interstitial O defect in the near-interface region of an amorphous Al2O3/bixbyite In2O3(001) stack, 7.5 Å into the bixbyite In2O3 from interface 1, bonded to 1 In + 2 O at charge +2, bonded to 4 In at charge -2
functional: HISS
remark: one site in one model; a metastable level in HSE06; the defect moves or rebonds away from this site; its depth differs with its charge; the same calculation in HSE06 missed its lab check
0/-1 transition level above the VBM of bixbyite In2O3: 3.52 eV
-1/-2 transition level above the VBM of bixbyite In2O3: 2.40 eV